* GdY2Zn3 in P4/mmm: two-component LDA bulk positron lifetime 179 ps
* ZrCd3 in Pm-3m: two-component LDA bulk positron lifetime 159 ps
* RbFeO2 in Fd-3m: two-component LDA bulk positron lifetime 197 ps